BaCuCrTe3 (P21/m) by r²SCAN+rVV10 => m_h* (∥ b) 0.21 m_e, hole mass 10° off the bc-plane normal 1.4 m_e, m_h* (10° from c) 6.7 m_e
CsPbCuS2 (P2/c, monoclinic) by r²SCAN+rVV10 => m_h* (3° from c) 0.84 m_e, m_h* (∥ b) 0.92 m_e, hole mass 3° off the bc-plane normal 34 m_e
Cs2Ag2PuTe4 (C2/m) by r²SCAN+rVV10 => m_h* (∥ b) 0.51 m_e, hole effective mass along [100] 2.7 m_e
α-Ni2P2O7 (P21/c) by r²SCAN+U => m_h* (∥ b) 4.9 m_e, hole eff. mass (4° from a) 6.5 m_e, hole effective mass m_h* at 4° from the (001) normal 46 m_e
CoFeAlSe4 (P4_122, tetragonal) by r²SCAN => hole effective mass m_h* in the (001) plane 4.5 m_e, effective mass of holes in the c direction 9.5 m_e
melilite-type Sr2ZnSi2O7 by r²SCAN => hole effective mass m_h* in the (001) plane 3.6 m_e, effective mass of holes in the c direction 1.9 m_e
Cs2AgU2S6 (C2/m, monoclinic) by r²SCAN+rVV10 => hole effective mass along [100] 0.60 m_e, m_h* (∥ b) 1.0 m_e
MgMnAu2O6 (C2/c) by r²SCAN+U => hole eff. mass (10° from a) 17 m_e, m_h* (∥ b) 20 m_e
RbK3Zn2H8 (P-3m1, trigonal) by r²SCAN => hole effective mass m_h* in the (001) plane 4.5 m_e, effective mass of holes in the c direction 2.4 m_e
Bi3TeCl7 (P3m1) by r²SCAN+rVV10 => hole effective mass m_h* in the (001) plane 3.7 m_e, effective mass of holes in the c direction 4.3 m_e
HgNO2 (P2_1/c, monoclinic) by r²SCAN+rVV10 => m_h* (∥ b) 0.63 m_e, hole mass 19° off the bc-plane normal 1.2 m_e, m_h* (19° from c) 9.1 m_e
Sr4MnRe2O12 (R-3m, rhombohedral) by r²SCAN+U => hole effective mass m_h* in the (001) plane 7.7 m_e